First-principles data

Q: What does r²SCAN ΔSCF on r²SCAN+rVV10 geometries give for a surface Hf atom (bonded to 5 O and F, and to F of the adsorbate; 3.4 Å below the adsorbate-free surface's top heavy atom) beside intact adsorbed CHF3 on amorphous HfO2 with a surface fluorine density of 6.7 nm⁻² (adsorbed at a surface density of 0.84 × 10¹⁴ per cm²) (remark: its lab check passed, but had no case like this; one small patch, and a learned potential made the glass; the surface is metastable, as it has a lower form; less sure for a transition metal in a compound)?
A: The ΔE_B(Hf 4f7/2) relative to the substrate line is 0.75 eV, the Hf 4f7/2 CLS in the initial-state approximation, relative to the substrate peak is 0.63 eV and the final-state component of the Hf 4f7/2 CLS (referenced to the substrate line) is 0.12 eV.

Task: estimate the r²SCAN ΔSCF on r²SCAN+rVV10 geometries result for a Hf atom (bonded to 4 O, and to 2 O of the surface) of intact adsorbed Hf(OMe)4 on hydroxylated anatase TiO2(001) surface (4.7 terminal OH/nm²) (adsorbed at a surface density of 0.78 × 10¹⁴ per cm²) (remark: not checked against measurements; the real surface's full reconstruction is left out; less sure for a transition metal in a compound).
Answer: core-level Hf 4f7/2 binding-energy shift relative to Hf bonded to 4 O in gaseous Hf(OMe)4 0.73 eV, initial-state part of the Hf 4f7/2 shift (relative to Hf bonded to 4 O in gaseous Hf(OMe)4) 2.19 eV and final-state (screening) part of the Hf 4f7/2 shift (relative to Hf bonded to 4 O in gaseous Hf(OMe)4) -1.46 eV

Q: What does r²SCAN ΔSCF on r²SCAN+rVV10 geometries give for a Hf atom (bonded to H and 4 Cl) of intact adsorbed HfCl4 on β-Si3N4(0001) with 6.0 Si-H and 6.0 NH per nm² (coverage 0.67 per nm²) (remark: not checked against measurements; less sure, as electrons probably drifted into a level that the hole pulls down; less sure for a transition metal in a compound)?
A: The Hf 4f7/2 XPS peak shift in binding energy, referenced to Hf with 4 bonded Cl neighbours in HfCl4 vapour is -1.61 eV and the Hf 4f7/2 BE shift due to final-state effects, referenced to Hf with 4 bonded Cl neighbors in HfCl4 vapor is -1.13 eV.